Calculated properties

Al4TeSeP2 in Fmm2, #42, at a pressure of 1.5 GPa / revTPSS / density of states within about 0.2 eV of the Fermi level: 0.320 states/eV per atom
NiPtAsI in P3m1 / DFT (r2SCAN) / density of states within about 0.2 eV of the Fermi level: 0.593 states/eV per atom / mean Fermi velocity: 3.477 10⁵ m/s
orthorhombic ruthenium diboride / DFT-PBEsol / density of states within about 0.2 eV of the Fermi level: 0.210 states/eV per atom
CuRhO2 in R-3m, #166, at a pressure of 6 GPa / MS2 / density of states within about 0.2 eV of the Fermi level: 0.903 states/eV per atom
SnZr3Ge4 in P-43m, #215 / PBE+rVV10L (remark: doubtful) / density of states within about 0.2 eV of the Fermi level: 0.299 states/eV per atom
Cd3SSe2 in I4/mmm, #139 / DFT-PBEsol (remark: doubtful) / density of states within about 0.2 eV of the Fermi level: 0.145 states/eV per atom
RuNiAl2 in P4/mmm, +2% biaxial strain in the (110) plane, other dimensions held / DFT-PBEsol / density of states within about 0.2 eV of the Fermi level: 0.360 states/eV per atom / mean Fermi velocity: 5.201 10⁵ m/s / energy relative to the unstrained cell: 13.44 meV/atom / mean in-plane stress, positive in tension: 8.400 GPa
NbWO4 in Cmmm, #65, (100) plane strained biaxially by -0.8% / DFT (LDA) / density of states within about 0.2 eV of the Fermi level: 0.456 states/eV per atom / energy relative to the unstrained cell: 3.457 meV/atom / mean in-plane stress, positive in tension: -5.837 GPa
Zr2InN2 in I4/mmm, #139, at a pressure of 2 GPa / DFT-PBEsol / density of states within about 0.2 eV of the Fermi level: 0.469 states/eV per atom
Ba2TiMoO6 in I4/mmm, on the lattice of Sr2TiMoO6 / DFT-PBEsol / density of states within about 0.2 eV of the Fermi level: 0.299 states/eV per atom
WSn2S2Se4 in P3m1, #156 / DFT (r2SCAN) / density of states within about 0.2 eV of the Fermi level: 0.194 states/eV per atom
Ta6AgAl in Pm-3, #200, +1.5% biaxial (001) strain at constant perpendicular cell length / DFT-PBEsol / density of states within about 0.2 eV of the Fermi level: 1.401 states/eV per atom
Mg3Li2Au in P-3m1, #164 / PBE+D3 / density of states within about 0.2 eV of the Fermi level: 0.338 states/eV per atom
Pb2TiTaO6 in P4/mmm, #123, +1% strain applied along the [100] axis / DFT-PBEsol / density of states within about 0.2 eV of the Fermi level: 0.293 states/eV per atom / spin polarisation near the Fermi level: 16.27 % / energy relative to the unstrained cell: 1.029 meV/atom / uniaxial stress, positive in tension: 2.834 GPa
SnSi3CGe3 in Cm, #8, (010) plane strained biaxially by +0.75% / GFN1-xTB (tight binding) / density of states within about 0.2 eV of the Fermi level: 0.129 states/eV per atom / energy relative to the unstrained cell: 1.118 meV/atom / mean in-plane stress, positive in tension: 1.136 GPa
Zr2CrSi6 in C222, #21, with the lattice vectors of Ti2CrSi6 / DFT-PBE (remark: doubtful: the average over energy may be far from the value at the Fermi level itself, and can even change the other way) / density of states within about 0.2 eV of the Fermi level: 0.323 states/eV per atom
LaPb3 in Pm-3m / DFT-PBE / density of states within about 0.2 eV of the Fermi level: 0.686 states/eV per atom
titanium monoxide (TiO) in Pm-3m, #221 / DFT (r2SCAN) / density of states within about 0.2 eV of the Fermi level: 0.810 states/eV per atom
HfTiW4 in F-43m / DFT-PBEsol / density of states within about 0.2 eV of the Fermi level: 0.431 states/eV per atom
CaSn2ZnSe4 in P4mm, #99, at a pressure of 4 GPa / WC / density of states within about 0.2 eV of the Fermi level: 0.216 states/eV per atom
MoReTe4, freestanding sheet / DFT-PBE / density of states within about 0.2 eV of the Fermi level: 0.359 states/eV per atom
PbCdSiTe4 in R3m, #160 / DFT-PBEsol / density of states within about 0.2 eV of the Fermi level: 0.545 states/eV per atom
In2SbBr in P-6m2, #187, at a pressure of 1 GPa / PBE+D3(BJ) / density of states within about 0.2 eV of the Fermi level: 0.337 states/eV per atom
SnSiGe2 in R3m, #160 / DFT (LDA) / density of states within about 0.2 eV of the Fermi level: 0.069 states/eV per atom
ZnGeN2 in P3m1, on the lattice of ZnSnN2 / DFT-PBE / density of states within about 0.2 eV of the Fermi level: 0.081 states/eV per atom
rock-salt yttrium antimonide in Fm-3m, #225 / DFT-PBEsol / density of states within about 0.2 eV of the Fermi level: 0.150 states/eV per atom / shear modulus (Hill average): 37.90 GPa / Young's modulus (Hill average): 95.30 GPa / elastic constant C11: 162.5 GPa / elastic constant C12: 16.86 GPa / elastic constant C44: 23.69 GPa
HfTi2NiSi4 in Pm, #6, -1% strain applied along the [001] axis / DFT-PBEsol / density of states within about 0.2 eV of the Fermi level: 0.505 states/eV per atom / energy relative to the unstrained cell: 0.122 meV/atom / uniaxial stress, positive in tension: -0.405 GPa
nickel monophosphide (NiP) in P63/mmc, #194 / DFT-PBE / density of states within about 0.2 eV of the Fermi level: 0.460 states/eV per atom / mean Fermi velocity: 5.551 10⁵ m/s
sodium antimonide (Na3Sb) in Pmm2, #25 / DFT (LDA) / density of states within about 0.2 eV of the Fermi level: 0.256 states/eV per atom / mean Fermi velocity: 6.770 10⁵ m/s
cobalt aluminide (CoAl) in R-3m, #166, (0001) plane strained biaxially by -0.5% / r2SCAN+rVV10 / density of states within about 0.2 eV of the Fermi level: 0.607 states/eV per atom / mean Fermi velocity: 3.518 10⁵ m/s / spin polarisation near the Fermi level: -48.89 % / largest spin moment on one atom: 1.785 μB
Ti3SnO4 in Imm2, #44 / DFT (r2SCAN) / density of states within about 0.2 eV of the Fermi level: 0.466 states/eV per atom
MnFePtCo in Pmmm / DFT-PBE / density of states within about 0.2 eV of the Fermi level: 0.813 states/eV per atom / spin polarisation near the Fermi level: -52.07 % / largest spin moment on one atom: 3.483 μB